First-principles data

With r2SCAN+rVV10, we obtain for the band of the N-C stretch of CH2 bonded to C and N (mixed with the N-C stretch of CH3 bonded to N; skeletal bend at Hf bonded to three N and O; 3 modes per cell) at the reacting site after the step Hf(NEtMe)4 → Hf(NEtMe)3* + NEtMe* on bare α-quartz SiO2(0001), closed by siloxane bridges (slab model with a cell area of 1.4 nm²) (remark: such values missed their lab check in r2SCAN+rVV10; the product may have lower forms) a min. harmonic freq. in the band of 1175 cm-1 and an ω$_{harm}$ (highest mode of the band) of 1185 cm-1.